{"formula": "amorphous SiO₂ (densified)", "case": "one N2 molecule, at rest in the lowest-energy site of one cell, centered 2.89 Å from the nearest atom of the pristine glass, shortest contact N–O 2.78 Å", "xc": "r2SCAN+rVV10", "remark": "the glass is a bond-switching model", "overall charge on the molecule by Bader partitioning [e]": -0.01, "bond length of the molecule [Å]": 1.113, "maximum atomic displacement of the glass [Å]": 0.06, "distortion energy of the glass matrix [eV]": 0.01}
{"formula": "amorphous SiN:H network in which H makes up 20% of the atoms (Si₄₄N₆₂H₂₆ cell)", "case": "one N2 molecule, at one cell's bottleneck, in a ring of 6 Si and 6 N atoms, centred 1.07 Å from the nearest atom of the undisturbed glass, closest contact N to H 2.14 Å, at the transition state", "xc": "r2SCAN+rVV10", "remark": "the glass is a bond-switching model; for the intact gas, which may also react with the glass", "overall charge on the molecule by Bader partitioning [e]": -0.14, "bond length of the molecule [Å]": 1.122, "maximum atomic displacement of the glass [Å]": 1.49, "distortion energy of the glass matrix [eV]": 1.52}